DFT results

Formula, Space group, Method, Remark, Energy of mixing from Y3Sc2InN6 and Y3Ga2InN6 in the Cm structure [meV/atom]
Y3ScGaInN6, "Cm, No. 8", DFT-PBEsol, doubtful: the cell and its end members may not have kept one structure, -4.003